GFN1-xTB (tight binding) run on Si3C2Ge [Pmm2], In substituting for Si (site 2 of 4), 1 in 12 finished: density of states N(E) averaged over approximately E_F ± 0.4 eV = 0.179 states/eV per atom
r2SCAN meta-GGA run on RuCuAl4 [R-3m], neutral Ru-site vacancy, 24-atom supercell finished: density of states N(E) averaged over approximately E_F ± 0.4 eV = 0.371 states/eV per atom
GGA-PBE run on MgAuGa [P-62m] finished: density of states N(E) averaged over approximately E_F ± 0.4 eV = 0.290 states/eV per atom
GGA-PBEsol run on NiCuAl [P3m1], Ge substituting for Al, 11.1% Ge finished: density of states N(E) averaged over approximately E_F ± 0.4 eV = 0.587 states/eV per atom
DFT-LDA run on Ni [Fm-3m], Cu substituting for Ni, 1 in 27 finished: density of states N(E) averaged over approximately E_F ± 0.4 eV = 1.495 states/eV per atom, DOS spin polarization near E_F = -61.13 %, maximum local spin moment = 0.653 μ_B
LAK run on PtAgCu2 [Pmm2], Mn substitutional on Cu (next to 2 Ag, 6 Cu and 4 Pt), 25% Mn doping finished: density of states N(E) averaged over approximately E_F ± 0.4 eV = 0.299 states/eV per atom, DOS spin polarization near E_F = -6.22 %, net μ_spin per cell = 4.43 μ_B, maximum local spin moment = 4.092 μ_B
rev-vdW-DF2 run on PbSnZnSe3 [P3m1], neutral Pb-site vacancy, 24-atom supercell finished: density of states N(E) averaged over approximately E_F ± 0.4 eV = 0.195 states/eV per atom
WC run on Ta2Nb4CN2 [C2], Pb substitutional on Nb (site 1 of 2), 25% Pb doping finished: density of states N(E) averaged over approximately E_F ± 0.4 eV = 0.474 states/eV per atom
LAK run on HfTaTi2O8 [C2/m] finished: density of states N(E) averaged over approximately E_F ± 0.4 eV = 0.213 states/eV per atom, DOS spin polarization near E_F = 87.07 %, maximum local spin moment = 0.446 μ_B
GGA-PBE run on Nb4CN3 [Cm], neutral Nb-site vacancy (next to 3 C and 3 N), 24-atom supercell finished: density of states N(E) averaged over approximately E_F ± 0.4 eV = 0.343 states/eV per atom
r2SCAN+rVV10 run on NbWSe2Te2 [P3m1], neutral W-site vacancy, 24-atom supercell finished: density of states N(E) averaged over approximately E_F ± 0.4 eV = 0.603 states/eV per atom
GGA-PBE run on Ta3Nb [Fm-3m] finished: density of states N(E) averaged over approximately E_F ± 0.4 eV = 1.337 states/eV per atom, highest Gamma-point phonon wavenumber of the calculated cell = 184.3 cm^-1, enthalpy of mixing ΔH_mix with respect to pure Im-3m niobium and Im-3m tantalum = -0.070 meV atom⁻¹
r2SCAN meta-GGA run on Mn6CuAlC2 [P4/mmm] finished: density of states N(E) averaged over approximately E_F ± 0.4 eV = 0.571 states/eV per atom, DOS spin polarization near E_F = -24.40 %, maximum local spin moment = 2.723 μ_B
AM05 run on C14 Laves phase Mg2Cu3Si finished: density of states N(E) averaged over approximately E_F ± 0.4 eV = 0.223 states/eV per atom
GGA-PBEsol run on SbNbSe4, nanosheet, in-plane strain ε_xx = ε_yy = +3% finished: density of states N(E) averaged over approximately E_F ± 0.4 eV = 0.285 states/eV per atom
optB88-vdW run on HfZr2Ti3N6 [P1], neutral Ti-site vacancy (site 1 of 3), 36-atom supercell finished: density of states N(E) averaged over approximately E_F ± 0.4 eV = 0.343 states/eV per atom